Calculated properties

Compound  Case  Functional  Remark  ¹¹⁵In quadrupole coupling C_Q (eQV_zz/h) [MHz]
a-InGaZnO$_{4}$ obtained at a quenching rate of 3 K ps⁻¹  In atom (bonded to 5 O and 1 H; to 6 O without the defect; 1.87 Å from the defect) at an O vacancy holding one H (charge -1; as H on metal; the missing O was bonded to 1 In, 1 Ga and 2 Zn; nearest metals Zn at 1.6 Å, Zn at 1.9 Å, Ga at 2.2 Å, In at 2.6 Å and Ga at 3.0 Å)  HSE06 on r2SCAN geometries  such values missed their lab check, which had only other elements; a learned potential made the glass; metals trap two of the electrons, and in HSE06 such forms are almost never as stable as charge +1  -366